{"compound": "tetragonal intermetallic SrPtGa6", "space_group": "P4/mmm, #123", "system": "neutral vacancy on the gallium sublattice (V_Ga) (9-fold site), 32-atom simulation cell", "method": "r²SCAN+D3(BJ)+SOC", "density of states within about 0.4 eV of the Fermi level [states/eV per atom]": 0.312}
{"compound": "tetragonal platinum telluride PtTe", "space_group": "P4_2/mmc, #131", "method": "SevenNet-0 (machine-learned potential)", "formation energy [eV/atom]": -0.21}
{"compound": "tetragonal intermetallic Fe2CoNi4", "space_group": "I4/mmm, #139", "system": "ruthenium on the iron site (Ru_Fe), with 25% ruthenium", "method": "vdW-DF2", "density of states within about 0.4 eV of the Fermi level [states/eV per atom]": 1.433, "spin polarisation near the Fermi level [%]": -17.88, "net spin moment of the cell [μB]": 12.07, "largest spin moment on one atom [μB]": 2.269}
{"compound": "InAl4PAs4", "space_group": "Cm", "method": "r2SCAN", "calculated widest gap near the Fermi level [eV]": 1.691, "calculated gap between filled and empty levels [eV]": 1.691}
{"compound": "orthorhombic intermetallic Hf5NbRu6", "space_group": "Immm, #71", "system": "neutral vacancy on the hafnium sublattice (V_Hf) (site 2 of 3), 24-atom simulation cell", "method": "r2SCAN", "mean outward shift of the defect site's first shell of neighbours [Å]": 0.049, "largest shift of a host atom [Å]": 0.124}
{"compound": "monoclinic intermetallic Ca2Pd6Ga", "space_group": "C2/m, #12", "system": "indium on the palladium site (In_Pd) (11-fold site), 1/24 substitution", "method": "vdW-DF3-opt1", "remark": "doubtful: it includes the strain energy of another functional's geometry", "substitution energy [eV]": -0.25}
{"compound": "tetragonal lanthanum palladium telluride LaPd6Te2", "space_group": "I4mm, #107", "method": "r2SCAN", "formation energy [eV/atom]": -0.55}
{"compound": "tetrataenite (FeNi)", "method": "PBEsol", "lattice constant a [Å]": 2.467, "lattice constant c [Å]": 3.533, "density [g/cm³]": 8.842, "mean distance to the nearest neighbour [Å]": 2.467, "mean distance from Ni to its 12 nearest neighbours [Å]": 2.478, "measured": "a = 2.533, c = 3.582 Å (tetrataenite, tetraauricupride type, primitive tetragonal cell, Z=1); FeNi (tetrataenite, P4/mmm): density = 8.28 g/cm³"}